Crystal & Case & Functional & Remark & ¹⁷O quadrupole coupling constant (C_Q) [MHz] & EFG asymmetry parameter η \\
\hline
amorphous InGaZnO4 & O atom (bonded to 1 Ga and 2 Zn; 3.44 Å from the defect) at an O vacancy holding two H (charge 0; as two H on metals; the missing O was bonded to 1 Ga and 2 Zn; nearest metals Zn at 1.5 Å, Zn at 2.7 Å, Zn at 2.8 Å, Zn at 3.5 Å and Ga at 3.5 Å) & r²SCAN & such values missed their lab check; a learned potential made the glass; the structure isn't a minimum in HSE06; includes a lasting rearrangement of the glass & 4.34 & 0.34 \\